Calculated properties

Calculations on neutral antisite Ga on the Zn sublattice (next to 2 Ga and 1 Zn) in Ba3Zn4Ga2 [C2/m, No. 12] (27 atoms per supercell, pure elements as reference) with HSE06 (remark: doubtful: it includes the strain energy of another functional's geometry) yield a defect formation energy of -0.60 eV.